First-principles data

According to r2SCAN meta-GGA, the In_{Ge} defect in antifluorite Mg2Ge (Fm-3m) (1 in 8) (remark: doubtful) has a net μ_spin per cell of 0.407 μ_B and a maximum local spin moment of 0.072 μ_B.
According to PW91, a (110)-oriented surface of rock-salt AgCl (Fm-3m) (9.6 Å film) has an ionization potential of 5.48 eV. Measurements on AgCl (Fm-3m) find an ionisation energy of 6 eV (photoemission threshold).
According to DFT (PBE), a (100)-oriented surface of LaCu2Ge2 (I4/mmm) (8.5 Å film) has a vacuum work function of 3.91 eV.
At the DFT (PBEsol) level, Cs5Sr2BiSb2 (I4mm) (remark: doubtful: the gap is so narrow that the bands may be crossed or inverted) shows a calculated direct gap Eg,dir of 0.085 eV.
According to r2SCAN meta-GGA, ZnAsS (Pnma) has a D(E) averaged from about 0.4 eV below to about 0.4 eV above EF of 0.171 states/eV per atom.
At the DFT (PBEsol) level, the As_{Sn} defect in SnSi3 (P-4m2) (1 in 8) (remark: doubtful: it includes the strain energy of another functional's geometry) shows a ΔE_sub of 0.14 eV.
At the r2SCAN+D3(BJ)-ATM level, TaNbWSe2S4 (Cm) (remark: doubtful: it includes the strain energy of another functional's geometry) shows a formation energy of -1.07 eV atom⁻¹.
According to DFT (PBEsol), a (001)-oriented surface of TiSiO4 (P2/c) (6.7 Å film) has an E_surf of 1.32 J/m².